{"compound": "La3Si5", "space_group": "P-62c", "method": "r²SCAN", "mean Bader charge (La) [e]": 1.40, "mean Bader charge (Si) [e]": -0.84}
{"compound": "CaYbH2Cl2", "space_group": "P4mm", "method": "r²SCAN", "mean Bader charge (Ca) [e]": 1.54, "mean Bader charge (Yb) [e]": 1.55, "mean Bader charge (H) [e]": -0.72, "mean Bader charge (Cl) [e]": -0.83}
{"compound": "Ni7Pd", "space_group": "P-6m2", "method": "r²SCAN", "mean Bader charge (Ni) [e]": 0.05, "mean Bader charge (Pd) [e]": -0.38}
{"compound": "CsHgScI6", "space_group": "C2", "method": "r2SCAN+rVV10", "mean Bader charge (Cs) [e]": 0.84, "mean Bader charge (Hg) [e]": 0.49, "mean Bader charge (Sc) [e]": 1.81, "mean Bader charge (I) [e]": -0.52}
{"compound": "Ti4P3", "space_group": "I-43d", "method": "r²SCAN", "mean Bader charge (Ti) [e]": 1.31, "mean Bader charge (P) [e]": -1.75}
{"compound": "Pt4Cu5Al", "space_group": "P-1", "method": "r²SCAN", "mean Bader charge (Pt) [e]": -0.85, "mean Bader charge (Cu) [e]": 0.26, "mean Bader charge (Al) [e]": 2.13}
{"compound": "BaAg2GaGe", "space_group": "P4/nmm", "method": "r²SCAN", "mean Bader charge (Ba) [e]": 1.27, "mean Bader charge (Ag) [e]": -0.44, "mean Bader charge (Ga) [e]": 0.01, "mean Bader charge (Ge) [e]": -0.41}
{"compound": "C6H5ClN4", "space_group": "P21/c", "method": "r2SCAN+rVV10", "mean Bader charge (C) [e]": 0.64, "mean Bader charge (H) [e]": 0.09, "mean Bader charge (N) [e]": -1.04, "mean Bader charge (Cl) [e]": -0.12}